Computed values

Compound & Space group & Case & experimental value & Functional & Remark & Result \\
\hline
SrPd5 & No. 191 & La substituting for Sr (La_Sr), substitution level 1/6 & - & AM05 & - & density of states within about 0.4 eV of the Fermi energy 0.847 states/eV per atom \\
ordered ZnS0.5Te0.5 & No. 115 & neutral Zn-site vacancy (V_Zn), simulation box of 32 atoms & undoped ZnS0.5Te0.5 (alloy): band gap 2.36 eV & GGA-PBE & - & calculated largest spacing between adjacent energy levels near the Fermi level 0.967 eV; calculated electronic gap between occupied and empty levels 0.000 eV \\
KO3Br & No. 160 & (11-20) facet, 17.8-Å-thick slab & - & GGA-PBEsol & - & E_surf 0.2 J m⁻² \\
Al2GeSiO7 & No. 8 & F substituting for O (F_O) (site 5 of 5), doped with 7.14% fluorine & - & r2SCAN meta-GGA & - & lattice parameter a 6.302 Å; b-axis lattice constant 7.782 Å; unit cell dimension c 5.143 Å; mean nearest-neighbor distance dNN of the dopant site 1.704 Å; per-atom volume change ΔV/V0 3.145 % \\
PtNi3Si4 & No. 38 & neutral Si-site vacancy (V_Si) (6-fold site), 32 atoms per supercell, pure elements as reference & - & r2SCAN meta-GGA & doubtful: it includes the strain energy of another functional's geometry & energy of formation 1.0 eV \\
ordered Ga0.2Al0.8As0.6Sb0.4 & No. 160 & (11-20) facet, 6.2-Å-thick slab & - & GGA-PBEsol & - & electron affinity (EA) 5.0 eV \\
6H-SiC & P63mc & P substituting for Si (site 2 of 3), 1 in 24 & - & GGA-PBE & doubtful & total spin moment per cell 0.364 Bohr magnetons; largest single-site spin moment (m_max) 0.020 Bohr magnetons \\
Pb2SnSe2Te & No. 44 & - & - & PET-MAD-S 1.6 (machine-learned potential) & - & lowest zone-center optical phonon frequency (negative if imaginary) -85.74 1/cm \\